bare W(110), reaction Hf(NMe2)4 → Hf(NMe2)3* + NMe2* (Hf(NMe2)4 = tetrakis(dimethylamido)hafnium) at a full inhibitor layer of butyltrihydroxysilane (bound by Si(nBu)(OH)3 → SiC4H11O3* + ½ H2; 5.4 per nm²), less one molecule per cell,, 1.48 nm² cell
functional: rev-vdW-DF2//r2SCAN+rVV10
remark: not checked against measurements; from a constrained structure, not a true saddle; the inhibitors move aside, over an unknown barrier; the reference layer relaxed to a lower form
energy of the transition state with respect to the separated reactants: 5.18 eV
ETS − EIS, with the adsorbed state as initial state (IS): 5.72 eV
inhibitor-induced shift in transition-state energy (inhibited minus uninhibited surface, each at its best site): 8.19 eV

pristine TiN(100), reaction Ru(tmm)(CO)3 → Ru(tmm)(CO)2* + CO* (Ru(tmm)(CO)3 = tricarbonyl(trimethylenemethane)ruthenium) at a full inhibitor layer of butylsilane (bound by SiH3(nBu) → SiC4H11* + ½ H2; 5.6 per nm²), supercell area of 1.78 nm²
functional: rev-vdW-DF2//r2SCAN+rVV10
remark: not checked against measurements; from a constrained structure, not a true saddle
energy of the transition state with respect to the separated reactants: 5.60 eV
inhibitor-induced shift in transition-state energy (inhibited minus uninhibited surface, each at its best site): 5.90 eV

amorphous HfO2 with 6.7 OH per nm², reaction O-H* + HfCl4 → O-HfCl3* + HCl at a full inhibitor layer of FC6H4NH2 (bound by FC6H4NH2 + OH* → C6H5NF* + H2O; 3.3 per nm²), 1.19 nm² cell
functional: r2SCAN+rVV10
remark: not checked against measurements; from a constrained structure, not a true saddle; one patch of a glass that a learned potential made; the top may be a constrained point on the way into the layer
energy of the transition state with respect to the separated reactants: -0.42 eV
inhibitor-induced shift in transition-state energy (inhibited minus uninhibited surface, each at its best site): 1.22 eV

clean (111) facet of Cu, reaction SiH2(NEt2)2 → C8H21N2Si* + H* (by C-H scission; SiH2(NEt2)2 = bis(diethylamino)silane) at a full inhibitor layer of butanethiol (bound by BuSH → C4H9S* + ½ H2; 6.1 per nm²), less one molecule per cell,, supercell area of 1.48 nm²
functional: optB88-vdW//r2SCAN+rVV10
remark: not checked against measurements; an unconfirmed saddle
energy of the transition state with respect to the separated reactants: 1.66 eV
ETS − EIS, with the adsorbed state as initial state (IS): 2.61 eV
inhibitor-induced shift in transition-state energy (inhibited minus uninhibited surface, each at its best site): 1.82 eV